Computed values

a-SiO2 (1.4 free OH nm⁻²), etch step (*O)3SiF + HF(g) + HF(g) → (*O)2SiF2 + *OH + HF(g) (HF breaking the Si-O back bond, with a second HF as the proton's relay), Si center, neighbors before reaction F (1.58 Å), O (1.63 Å), O (1.63 Å) and O (1.65 Å), scission of the 1.65 Å bond, 1.45 nm² cell / r2SCAN+rVV10 (remark: one patch of a glass that a learned potential made; one site of one small amorphous model; other bonds change too; the surface is metastable, as it has a lower form; charges from the smooth valence density) / AIM atomic charge of the reacting Si at the TS geometry 3.26 e / AIM atomic charge of the reacting O at the TS geometry -1.54 e